{"compound": "clean TiN(100)", "system": "reaction Ru(tmm)(CO)3 → Ru(tmm)(CO)2* + CO* (Ru(tmm)(CO)3 = tricarbonyl(trimethylenemethane)ruthenium) at a full inhibitor layer of butanoic acid (bound by nPrCOOH → C4H7O2* + ½ H2; 5.6 per nm²), less one molecule per cell,, 1.78 nm² periodic slab model", "method": "optB88-vdW//r2SCAN+rVV10", "remark": "not checked against measurements; a higher saddle may lie on the way; from a constrained structure, not a true saddle; its electronic state is in doubt", "E_a from the adsorbed state [eV]": 2.60}
{"compound": "bare Ta(110)", "system": "reaction Hf(NMe2)4 → HfC6H18N3* + C2H5N* + H* (in which further bonds part too; Hf(NMe2)4 = tetrakis(dimethylamido)hafnium), 1.23 nm² cell, gas at 10 Pa", "method": "transition-state theory on optB88-vdW//r2SCAN+rVV10", "remark": "r2SCAN+rVV10 missed its lab check on sticking probabilities; with estimated vibrations", "base-10 logarithm of the unimolecular rate constant from the adsorbed state in s⁻¹ at 250 °C": 7.3}